amorphous Ga-Zn oxide (Ga:Zn = 5:1), Ga atom (bonded to 5 O; 3.34 Å from the defect) at interstitial H (charge +1; as a hydroxyl; nearest metals Ga at 2.4 Å, Ga at 2.5 Å, Ga at 2.9 Å, Ga at 3.0 Å and Ga at 3.0 Å) by r²SCAN (remark: such values missed their lab check; a learned potential made the glass) → quadrupole coupling C_Q of ⁷¹Ga 4.8 MHz, field-gradient asymmetry η 0.65